Formula  Space group  Theory  Shear modulus [GPa]  Young's modulus [GPa]  lab value
GdAlSiO  R-3m  r²SCAN  63  155  -
SrLaAlGeO<sub>6</sub>  F-43m  r²SCAN  135  331  -
HfNb<sub>4</sub>Mo  Pmma  r²SCAN  30  84  -
D0a Cu<sub>3</sub>Al  -  r²SCAN  53  143  Cu3Al (bcc, Im-3m): Young's modulus = 81.4 GPa (polycrystal, 873 K)
Sc<sub>4</sub>SbTeBr<sub>4</sub>  P2/m  r²SCAN  11  27  -
YRh<sub>4</sub>Cd  F-43m  r²SCAN  67  178  -
alpha-VO(SO<sub>4</sub>)  -  r2SCAN+U  48  112  -
CuZnAsO4  Pnma  r2SCAN+U  44.8  120  -